{"formula": "MoBr₄(g) + 4 SiH(CH₃)₃(g) → Mo(s) + 4 SiBr(CH₃)₃(g) + 2 H₂(g)", "xc": "ωB97M-V with measured sublimation enthalpies", "remark": "this method missed its lab check", "reaction enthalpy at 298 K [eV]": -4.39}